Calculated properties

Within r²SCAN+rVV10, CsK2Au3Sb2 (R-3m, No. 166) is found to have a frequency of the softest optical mode at the Brillouin-zone center of 36 1/cm and a highest phonon frequency at Γ with the non-analytical term correction of 197 1/cm. Within r²SCAN+D4, Cd2P2Se6 (R-3, No. 148) is found to have a frequency of the softest optical mode at the Brillouin-zone center of 29 1/cm, a highest phonon frequency at Γ with the non-analytical term correction of 462 1/cm and a smallest principal static dielectric constant of 5.86. AgBi(IO3)4 (Cc, No. 9) was studied in r²SCAN+rVV10, where its frequency of the softest optical mode at the Brillouin-zone center equals 31 1/cm, its highest phonon frequency at Γ with the non-analytical term correction equals 817 1/cm and its smallest principal static dielectric constant equals 18.51. Within r²SCAN+rVV10, ordered K0.5Na0.5BeF3 (P1, No. 1) is found to have a frequency of the softest optical mode at the Brillouin-zone center of 61 1/cm and a highest phonon frequency at Γ with the non-analytical term correction of 1019 1/cm. CsAlSiS4 (C2) was studied in r²SCAN+rVV10, where its frequency of the softest optical mode at the Brillouin-zone center equals 33 1/cm, its highest phonon frequency at Γ with the non-analytical term correction equals 590 1/cm and its mean wavenumber of the polar vibrational modes equals 52 1/cm. Within r²SCAN+D4, ScZr2O5Br (P21/m, No. 11) is found to have a frequency of the softest optical mode at the Brillouin-zone center of 39 1/cm, a highest phonon frequency at Γ with the non-analytical term correction of 732 1/cm and a smallest principal static dielectric constant of 8.31. Na2CuSbCl6 (R3, No. 146) was studied in r²SCAN+rVV10, where its frequency of the softest optical mode at the Brillouin-zone center equals 56 1/cm and its highest phonon frequency at Γ with the non-analytical term correction equals 295 1/cm. MgI3(SCN) (Pmn21, No. 31) was studied in r²SCAN+rVV10, where its frequency of the softest optical mode at the Brillouin-zone center equals 12 1/cm and its highest phonon frequency at Γ with the non-analytical term correction equals 2238 1/cm. Ga2Sb2Te5 (P3m1, No. 156) was studied in r²SCAN+rVV10, where its frequency of the softest optical mode at the Brillouin-zone center equals 16 1/cm and its highest phonon frequency at Γ with the non-analytical term correction equals 277 1/cm. LaPS (Pnma) was studied in r²SCAN+rVV10, where its frequency of the softest optical mode at the Brillouin-zone center equals 46 1/cm, its highest phonon frequency at Γ with the non-analytical term correction equals 441 1/cm, its lowest IR-active phonon frequency equals 116 1/cm and its birefringence in the static limit equals 0.15. LuAgTe2 (P3m1, No. 156) was studied in r²SCAN+rVV10, where its frequency of the softest optical mode at the Brillouin-zone center equals 53 1/cm and its frequency of the highest phonon mode equals 176 1/cm. Within r²SCAN+rVV10, Ca3PN (R-3c, No. 167) is found to have a frequency of the softest optical mode at the Brillouin-zone center of -11 1/cm and a highest phonon frequency at Γ with the non-analytical term correction of 502 1/cm. TaVN2 (P-6, No. 174) was studied in GGA-PBEsol, where its frequency of the softest optical mode at the Brillouin-zone center equals 143 1/cm, its maximum zone-center phonon frequency without the nonanalytic correction equals 737 1/cm and its phonon ω_rms equals 480 1/cm. SrSi2B2O8 (Pnma) was studied in r²SCAN+rVV10, where its frequency of the softest optical mode at the Brillouin-zone center equals 85 1/cm and its highest phonon frequency at Γ with the non-analytical term correction equals 1222 1/cm. 1T-Sc2CCl2 was studied in r²SCAN+rVV10, where its frequency of the softest optical mode at the Brillouin-zone center equals 129 1/cm, its highest phonon frequency at Γ with the non-analytical term correction equals 641 1/cm and its mean wavenumber of the polar vibrational modes equals 238 1/cm. Within r²SCAN+rVV10, beta-BaZr(PO4)2 is found to have a frequency of the softest optical mode at the Brillouin-zone center of -72 1/cm and a highest phonon frequency at Γ with the non-analytical term correction of 1213 1/cm. LiYP2S6 (P-31c, No. 163) was studied in r²SCAN+D4, where its frequency of the softest optical mode at the Brillouin-zone center equals 26 1/cm, its highest phonon frequency at Γ with the non-analytical term correction equals 609 1/cm and its smallest principal static dielectric constant equals 4.54. Within r²SCAN+rVV10, Ga2TeS2 (I41md, No. 109) is found to have a frequency of the softest optical mode at the Brillouin-zone center of 55 1/cm and a highest phonon frequency at Γ with the non-analytical term correction of 392 1/cm. GeOSe (Cmc21) was studied in r²SCAN+rVV10, where its frequency of the softest optical mode at the Brillouin-zone center equals 76 1/cm and its highest phonon frequency at Γ with the non-analytical term correction equals 907 1/cm. Within r²SCAN+rVV10, TiNF (Pmmn, No. 59) is found to have a frequency of the softest optical mode at the Brillouin-zone center of 116 1/cm, a highest phonon frequency at Γ with the non-analytical term correction of 789 1/cm and a mean wavenumber of the polar vibrational modes of 124 1/cm. NaBeF3 (P212121, No. 19) was studied in r²SCAN+rVV10, where its frequency of the softest optical mode at the Brillouin-zone center equals 47 1/cm and its highest phonon frequency at Γ with the non-analytical term correction equals 1062 1/cm. Within r²SCAN+rVV10, Ba2AcN2Cl (P-3m1) is found to have a frequency of the softest optical mode at the Brillouin-zone center of -94 1/cm and a highest phonon frequency at Γ with the non-analytical term correction of 438 1/cm. Rb2AgNbTe4 (Fddd, No. 70) was studied in r²SCAN+rVV10, where its frequency of the softest optical mode at the Brillouin-zone center equals 15 1/cm and its highest phonon frequency at Γ with the non-analytical term correction equals 266 1/cm. sodalite-type Li4Al3Si3O12Cl was studied in r²SCAN+rVV10, where its frequency of the softest optical mode at the Brillouin-zone center equals 107 1/cm and its highest phonon frequency at Γ with the non-analytical term correction equals 1054 1/cm.